First-principles data

In2Ga4N3As3 (space group P3m1) / LAK / density of states within about 0.4 eV of the Fermi level: 0.272 states/eV per atom
Mo6TlS8 (space group R-3) / SCAN / density of states within about 0.4 eV of the Fermi level: 0.573 states/eV per atom
Ge (space group I4/mmm, no. 139), Immm starting geometry / RPBE / density of states within about 0.4 eV of the Fermi level: 0.455 states/eV per atom
Co2Ni3Si10 (space group Immm, no. 71), +0.8% [010] uniaxial strain / PBEsol / density of states within about 0.4 eV of the Fermi level: 0.170 states/eV per atom / energy relative to the unstrained cell: 0.436 meV/atom / uniaxial stress, positive in tension: 1.274 GPa